Calculated properties

formula; symmetry; system; functional; remark; result
monoclinic Ge5Se7; C2/m; under uniaxial strain of +1% in the [100] direction; LDA; doubtful; electronic DOS in a window of about ±0.4 eV centered on the Fermi energy 0.326 states/eV per atom
MnSn6; Cmcm; -; mBEEF; -; "electronic DOS in a window of about ±0.4 eV centered on the Fermi energy 0.542 states/eV per atom; DOS spin polarization near E_F -9.92 %; largest on-site spin moment 3.780 Bohr magnetons"
orthorhombic MnSi6; Cmcm; -; PBEsol; -; electronic DOS in a window of about ±0.4 eV centered on the Fermi energy 0.399 states/eV per atom
CoRu5Sn6; C2/m; -1.2% biaxial strain in the (001) plane; LDA; -; "electronic DOS in a window of about ±0.4 eV centered on the Fermi energy 1.106 states/eV per atom; DOS spin polarization near E_F -16.67 %; largest on-site spin moment 0.952 Bohr magnetons"
monoclinic MoV2O8; C2/m; at p = 2 GPa; SOGGA; -; electronic DOS in a window of about ±0.4 eV centered on the Fermi energy 0.164 states/eV per atom
Ta2WMoSe8; P-6m2; -0.8% uniaxial strain along [11-20]; HSE06+D3(BJ); -; electronic DOS in a window of about ±0.4 eV centered on the Fermi energy 0.265 states/eV per atom
orthorhombic GaZnAu6; Pmmm; -; LDA; -; electronic DOS in a window of about ±0.4 eV centered on the Fermi energy 0.285 states/eV per atom
trigonal Au3IrKC6N6; P312; -; LDA; -; electronic DOS in a window of about ±0.4 eV centered on the Fermi energy 0.252 states/eV per atom